Compound & Symmetry & Method & Result \\
\hline
monoclinic CrMg₃Br₈ & C2/m, #12 & r2SCAN+U+rVV10 & avg. Bader charge (Mg) 1.71 e; avg. Bader charge (Cr) 1.29 e; avg. Bader charge (Br) -0.80 e \\
triclinic C₁₃H₁₃F₃N₂O₄S & P1̄, #2 & r2SCAN+rVV10 & avg. Bader charge (C) 0.40 e; avg. Bader charge (H) 0.10 e; avg. Bader charge (O) -1.34 e; avg. Bader charge (N) -1.31 e; avg. Bader charge (S) 3.52 e; avg. Bader charge (F) -0.68 e \\
tetragonal Al₂GaTi₉ & P4/mmm, #123 & r²SCAN & avg. Bader charge (Ti) 0.49 e; avg. Bader charge (Ga) -1.68 e; avg. Bader charge (Al) -1.36 e \\
triclinic C₃₂H₃₀Ag₂N₄O₈ & P1̄, #2 & r2SCAN+rVV10 & avg. Bader charge (Ag) 0.64 e; avg. Bader charge (C) 0.22 e; avg. Bader charge (O) -1.27 e; avg. Bader charge (N) -1.30 e; avg. Bader charge (H) 0.24 e \\
La2Te & I4/mmm & r2SCAN+rVV10 & avg. Bader charge (La) 0.79 e; avg. Bader charge (Te) -1.58 e \\
Ca2Co2Rh2IrB4 & Fmmm & r²SCAN & avg. Bader charge (Ca) 1.41 e; avg. Bader charge (Co) 0.00 e; avg. Bader charge (Rh) -0.60 e; avg. Bader charge (Ir) -1.03 e; avg. Bader charge (B) -0.15 e \\
orthorhombic GaMg₅ & Amm2, #38 & r²SCAN & avg. Bader charge (Ga) -2.35 e \\
LaAg4Sn & F-43m & r²SCAN & avg. Bader charge (La) 1.50 e; avg. Bader charge (Ag) -0.29 e; avg. Bader charge (Sn) -0.35 e \\
CaAgAuSn & F-43m & r²SCAN & avg. Bader charge (Ca) 1.38 e; avg. Bader charge (Ag) -0.39 e; avg. Bader charge (Au) -1.02 e; avg. Bader charge (Sn) 0.02 e \\
rhombohedral Sn₂Ni₃Hf₂ & R3m, #160 & r²SCAN & avg. Bader charge (Hf) 1.56 e; avg. Bader charge (Ni) -0.85 e; avg. Bader charge (Sn) -0.28 e \\
tetragonal AgMg₃Sc₄ & P4/mmm, #123 & r²SCAN & avg. Bader charge (Sc) 1.09 e; avg. Bader charge (Mg) -0.75 e; avg. Bader charge (Ag) -2.11 e \\
orthorhombic Sn₃TaTi₁₂ & Pmmm, #47 & r²SCAN & avg. Bader charge (Ti) 0.62 e; avg. Bader charge (Ta) -2.08 e; avg. Bader charge (Sn) -1.80 e \\